{"compound": "Pb₆SSe₄Te", "space_group": "#156", "system": "biaxially strained by +2.4% in the (0001) plane", "method": "GGA-PBEsol", "energy relative to the unstrained cell [meV/atom]": 7.131, "mean in-plane stress, positive in tension [GPa]": 1.642}
{"compound": "Na2VS2F", "space_group": "C2/m", "system": "+2.25% shear strain between [010] and [100]", "method": "HISS", "energy relative to the unstrained cell [meV/atom]": 1.059, "shear stress [GPa]": 0.916}
{"compound": "As₂O₂S", "space_group": "#5", "system": "biaxially strained by +1.5% in the (001) plane", "method": "PET-MAD-S 1.6+D3(BJ) (machine-learned potential)", "energy relative to the unstrained cell [meV/atom]": 2.123, "mean in-plane stress, positive in tension [GPa]": 1.131}
{"compound": "ordered Cd₀.₂₅Hg₀.₇₅S₀.₂₅Te₀.₇₅", "space_group": "#38", "system": "biaxially strained by +1% in the (001) plane", "method": "Stillinger-Weber (force field)", "energy relative to the unstrained cell [meV/atom]": 1.149, "mean in-plane stress, positive in tension [GPa]": 0.577}
{"compound": "Co₅FePd", "space_group": "#160", "system": "uniaxial strain ∥ [11-20]: -0.8%", "method": "PET-OMat-S (machine-learned potential)", "energy relative to the unstrained cell [meV/atom]": 0.455, "uniaxial stress, positive in tension [GPa]": -1.628}
{"compound": "Al₂In₃N₂P₃", "space_group": "#160", "system": "(0001) in-plane biaxial strain of -3%, no out-of-plane cell relaxation", "method": "r²SCAN", "energy relative to the unstrained cell [meV/atom]": 26.89, "mean in-plane stress, positive in tension [GPa]": -7.776}
{"compound": "PtS₂Se₂Ti", "space_group": "#164", "system": "biaxially strained by -0.75% in the (11-20) plane", "method": "optB88-vdW", "energy relative to the unstrained cell [meV/atom]": 0.656, "mean in-plane stress, positive in tension [GPa]": -0.665}
{"compound": "CGe₆Si₅", "space_group": "#156", "system": "uniaxial strain ∥ [0001]: -1.5%", "method": "GFN1-xTB (tight binding)", "energy relative to the unstrained cell [meV/atom]": 1.971, "uniaxial stress, positive in tension [GPa]": -1.950}
{"compound": "NOZr₃", "space_group": "#148", "system": "shear strain of +3.38% between the [1-100] and [0001] directions", "method": "MACE-MPA-0 (machine-learned potential)", "energy relative to the unstrained cell [meV/atom]": 4.389, "shear stress [GPa]": 2.795}
{"compound": "Ba₂LaO₆Ta", "space_group": "#12", "system": "uniaxial strain ∥ [100]: +0.5%", "method": "r²SCAN", "energy relative to the unstrained cell [meV/atom]": 0.162, "uniaxial stress, positive in tension [GPa]": 0.795}
{"compound": "Au₄Ti", "space_group": "#87", "system": "biaxially strained by -1% in the (001) plane", "method": "EAM (force field)", "energy relative to the unstrained cell [meV/atom]": 0.784, "mean in-plane stress, positive in tension [GPa]": -0.746}
{"compound": "CoSiTi", "space_group": "#189", "system": "biaxially strained by -1.5% in the (10-10) plane", "method": "MACE-MPA-0 (machine-learned potential)", "energy relative to the unstrained cell [meV/atom]": 5.410, "mean in-plane stress, positive in tension [GPa]": -4.606}
{"compound": "GeLa₂O₇Ti", "space_group": "#36", "system": "shear strain of +4.5% between the [001] and [100] directions", "method": "GGA-PBEsol", "energy relative to the unstrained cell [meV/atom]": 9.536, "shear stress [GPa]": 5.529}
{"compound": "BaSr2Mg3O6", "space_group": "C2", "system": "+3% shear strain between [100] and [010]", "method": "PET-OMat-S+D3(BJ) (machine-learned potential)", "energy relative to the unstrained cell [meV/atom]": 1.733, "shear stress [GPa]": 1.179}
{"compound": "Ag₂O₂Pd", "space_group": "#71", "system": "biaxially strained by +1% in the (010) plane", "method": "r²SCAN", "energy relative to the unstrained cell [meV/atom]": 1.015, "mean in-plane stress, positive in tension [GPa]": 1.378}
{"compound": "FH₄Na₅", "space_group": "#166", "system": "biaxially strained by -0.5% in the (0001) plane", "method": "PET-MAD-S 1.6 (machine-learned potential)", "energy relative to the unstrained cell [meV/atom]": 0.129, "mean in-plane stress, positive in tension [GPa]": -0.316}
{"compound": "CMo₂P₂Sr₂", "space_group": "#12", "system": "biaxially strained by +2% in the (100) plane", "method": "MACE-MPA-0 (machine-learned potential)", "energy relative to the unstrained cell [meV/atom]": 5.469, "mean in-plane stress, positive in tension [GPa]": 2.051}
{"compound": "BaCuO2", "space_group": "Cmmm", "system": "+0.8% uniaxial strain along [010]", "method": "PET-MAD-S 1.6 (machine-learned potential)", "energy relative to the unstrained cell [meV/atom]": 0.670, "uniaxial stress, positive in tension [GPa]": 1.735}
{"compound": "fergusonite LuNbO₄", "space_group": "#15", "system": "uniaxial strain ∥ [010]: -2%", "method": "r²SCAN", "energy relative to the unstrained cell [meV/atom]": 3.322, "uniaxial stress, positive in tension [GPa]": -4.562}
{"compound": "AlMg₂Ni₂", "space_group": "#71", "system": "shear strain of +6.75% between the [001] and [100] directions", "method": "EAM (force field)", "remark": "doubtful: it relaxed to a cell whose proportions differ from the given one's by over 8%", "energy relative to the unstrained cell [meV/atom]": 3.612, "shear stress [GPa]": 0.984}
{"compound": "Cd4Hf3SnO12", "space_group": "P-1", "system": "+1.5% uniaxial strain along [001]", "method": "PET-OMat-S (machine-learned potential)", "energy relative to the unstrained cell [meV/atom]": 2.026, "uniaxial stress, positive in tension [GPa]": 3.351}
{"compound": "Li₁₄N₆O₃P₂", "space_group": "#147", "system": "biaxially strained by +1.2% in the (0001) plane", "method": "r²SCAN", "energy relative to the unstrained cell [meV/atom]": 1.139, "mean in-plane stress, positive in tension [GPa]": 2.603}
{"compound": "chalcopyrite AgAlSe₂", "system": "biaxially strained by -0.5% in the (001) plane", "method": "GGA-PBEsol", "energy relative to the unstrained cell [meV/atom]": 0.218, "mean in-plane stress, positive in tension [GPa]": -0.281}
{"compound": "Al₅As₅InSb", "space_group": "#8", "system": "uniaxial strain ∥ [010]: +1.6%", "method": "GGA-PBEsol", "energy relative to the unstrained cell [meV/atom]": 1.771, "uniaxial stress, positive in tension [GPa]": 1.436}